{"formula": "3R-Ta2CS2", "sg": "R-3m", "case": "sheet, 2 layers", "xc": "PBE+D3(BJ)", "cleavage energy [J m-2]": 0.63}
{"formula": "Ti4C3N", "sg": "Pm-3m", "case": "S incorporated on the C sublattice (S_C), 1 of 12 replaced", "xc": "vdW-DF", "DOS near E_F (about ±0.4 eV) [states/eV per atom]": 0.281}
{"formula": "TiMo", "sg": "Cmmm", "case": "neutral Ti-site vacancy (V_Ti), 32 atoms/cell", "xc": "r²SCAN+D3(BJ)-ATM", "DOS near E_F (about ±0.4 eV) [states/eV per atom]": 1.029}
{"formula": "Li4Sc2TaNbS8", "sg": "C2/m", "xc": "PET-OMAD-S (machine-learned potential)", "bulk modulus B [GPa]": 65}
{"formula": "fluorite cadmium(II) fluoride(1 1 1) surface", "sg": "Fm-3m", "case": "15.8 Å thick layer", "xc": "PBE", "electron affinity χ [eV]": 5.23, "experimental value": "CdF2 (fluorite, Fm-3m): electron affinity 4 eV (single crystal, photoemission yield)"}
{"formula": "scandium aluminate", "sg": "R32", "case": "Ti incorporated on the Sc sublattice (Ti_Sc), 1 of 8 replaced", "xc": "PBEsol", "ΔE_sub [eV]": 1.83}
{"formula": "wurtzite aluminum nitride(11-20) surface", "case": "9.3 Å thick layer", "xc": "HSE06@PBE", "ionization potential (IP) [eV]": 6.78, "experimental value": "AlN (P63mc): ionisation energy 9.5 eV (air-exposed epitaxial film, unchanged after sputter and anneal, synchrotron ARUPS)"}
{"formula": "ordered RbCl0.5Br0.5(1 1 0) surface", "sg": "P4/mmm", "case": "5.8 Å thick layer", "xc": "PBE0@PBE", "ionization potential (IP) [eV]": 6.76}
{"formula": "FeCoN(1 0 0) surface", "sg": "Pmn21", "case": "4.2 Å thick layer", "xc": "PBE", "average nearest-neighbor distance ⟨d_NN⟩ [Å]": 1.848, "distance between the top and bottom atomic planes of the slab [Å]": 2.910, "shortest interatomic distance d_min [Å]": 1.807}
{"formula": "HfNbW2C3", "sg": "R3m", "case": "neutral W-site vacancy (V_W) (6-fold site), 28 atoms/cell", "xc": "r2SCAN", "DOS near E_F (about ±0.4 eV) [states/eV per atom]": 0.383}
{"formula": "MgSn2O3(0 1 0) surface", "sg": "P21/m", "case": "4.0 Å thick layer", "xc": "PBE", "average nearest-neighbor distance ⟨d_NN⟩ [Å]": 2.056, "distance between the top and bottom atomic planes of the slab [Å]": 2.580, "shortest interatomic distance d_min [Å]": 1.970}
{"formula": "ordered InSe0.5S0.5", "sg": "R3m", "case": "two-dimensional (2D) nanosheet, 1L", "xc": "RPBE+D3", "remark": "doubtful", "ionization potential (IP) [eV]": 6.08}
{"formula": "In4PAs2Sb", "sg": "Pmm2", "xc": "HSE06", "calculated bandgap energy [eV]": 0.38}
{"formula": "Ni2GaBi", "sg": "Pmn21", "case": "(100) surface, 8.1 Å film", "xc": "PBE", "DOS near E_F (about ±0.2 eV) [states/eV per atom]": 0.684}
{"formula": "InBPSb", "sg": "P3m1", "xc": "PBEsol", "VRH shear modulus G [GPa]": 47.43, "Young's modulus E in the Hill approximation [GPa]": 118.2, "elastic stiffness c11 [GPa]": 145.2, "elastic stiffness c12 [GPa]": 42.82, "elastic stiffness c13 [GPa]": 29.90}
{"formula": "lutetium hexaboride", "sg": "Pm-3m", "xc": "PET-OMAD-S (machine-learned potential)", "mean atomic volume [Å3/atom]": 9.6}